Calculated properties

In3GaAl2N6 (#6) (Pm ordering, 38% unlike pairs) was studied in PET-MAD-S 1.6 (machine-learned potential), where its energy relative to the Pm order with 50% unlike pairs equals -0.179 meV/atom.